Simulation summary

## TaRu3B (Pm-3m), neutral Ru-on-B antisite, 40-atom cell
r²SCAN results
mean outward shift of the defect site's first shell of neighbours: 0.024 Å
largest shift of a host atom: 0.771 Å

## MgZr₂Pt₂ (P4/mbm), neutral V_Pt defect, periodic cell with 30 atoms
r²SCAN results
mean outward shift of the defect site's first shell of neighbours: -0.048 Å
largest shift of a host atom: 0.156 Å

## Pd₁₃Sn₂ (P1̄), neutral Pd_Sn defect, periodic cell with 30 atoms
r²SCAN results
mean outward shift of the defect site's first shell of neighbours: -0.007 Å
largest shift of a host atom: 0.025 Å

## LiVN₂ (I4̄2d), neutral Vac_Li defect, periodic cell with 40 atoms
r²SCAN results
mean outward shift of the defect site's first shell of neighbours: 0.100 Å
largest shift of a host atom: 0.101 Å

## HfZrTi2As2 (I4mm), neutral As-on-Zr antisite, 30-atom cell
r²SCAN results
mean outward shift of the defect site's first shell of neighbours: 0.032 Å
largest shift of a host atom: 0.065 Å

## Ti₃FeAl₃Si₂ (P31m), neutral Fe_Ti defect, periodic cell with 27 atoms
r²SCAN results
mean outward shift of the defect site's first shell of neighbours: -0.035 Å
largest shift of a host atom: 0.276 Å

## MnZrO₃ (R3c), neutral V_Mn defect, periodic cell with 40 atoms
r²SCAN results
mean outward shift of the defect site's first shell of neighbours: 0.187 Å
largest shift of a host atom: 0.285 Å

## ZrTiNbN₃ (C2/c), neutral Zr_Nb defect, periodic cell with 36 atoms
r²SCAN results
mean outward shift of the defect site's first shell of neighbours: 0.003 Å
largest shift of a host atom: 0.059 Å

## Ca₂VO₃ (C2/m), neutral Vac_O defect (next to 3 Ca and 3 V), periodic cell with 48 atoms
r²SCAN results
mean outward shift of the defect site's first shell of neighbours: -0.001 Å
largest shift of a host atom: 0.054 Å

## WMn₂ (Fd3̄m), neutral V_W defect, periodic cell with 24 atoms
r²SCAN results
mean outward shift of the defect site's first shell of neighbours: -0.046 Å
largest shift of a host atom: 0.063 Å

## Cd₃B₂O₆ (P1̄), neutral V_O defect (site 3 of 6), periodic cell with 44 atoms
r²SCAN results
mean outward shift of the defect site's first shell of neighbours: -0.061 Å
largest shift of a host atom: 0.370 Å

## Ba₂MgAu₄Zn₃ (P4̄m2), neutral V_Zn defect (4-fold site), periodic cell with 30 atoms
r²SCAN results
mean outward shift of the defect site's first shell of neighbours: 0.165 Å
largest shift of a host atom: 0.171 Å